- titanium on Al sites in the NiAl(110) / Ta-terminated WC-type TaN(0001) coincidence interface, site of lowest segregation energy, one solute atom per 1.51 nm², near-coincidence match of 13:20 surface cells, in-plane rotation 16.1°, misfit accommodated by straining TaN 1.5% and -0.6%: r2SCAN (remark: an idealized interface, with no sites tried inside the TaN) shortest Ti-Ni distance from the solute 2.41 Å, shortest Ti-Al distance from the solute 2.85 Å, Voronoi volume of the Ti solute 12.2 Å³